Computed values

Task: estimate the r2SCAN+rVV10 result for the reaction SiH2Cl2(g) + H* → SiHCl2* + H2(g) (exchange with a surface group; the two bonds swap partners) at a surface Ge atom on H/Ge(111) (periodic surface cell, 1.25 nm²).
Answer: Si-Ge bond length of the newly formed bond in the product 2.37 Å

Q: What does r2SCAN+rVV10 give for the reaction SiH2Cl* + H* → SiH2* + HCl(g) (elimination from an adsorbed fragment; the group's Cl leaves with the other site's H, and its Si atom bonds to that site) at neighbouring atoms of two dimers in one row (Ge-SiH2Cl and Ge-H) on 2×1-reconstructed Si(001), otherwise H-terminated (periodic surface cell, 2.36 nm²)?
A: The Si-Ge bond length of the newly formed bond in the product is 2.45 Å.

Q: What does r2SCAN+rVV10 give for the reaction SiH4(g) → SiH3* + H* (dissociative adsorption; SiH3 goes to the Ge atom and H to the Ga atom) at the two atoms of one dimer (bare Ge and bare Ga) on clean Ge(001)-2×1 (2.56 nm² cell)?
A: The Si-Ge bond length of the newly formed bond in the product is 2.37 Å and the H-Ga bond length of the newly formed bond in the product is 1.55 Å.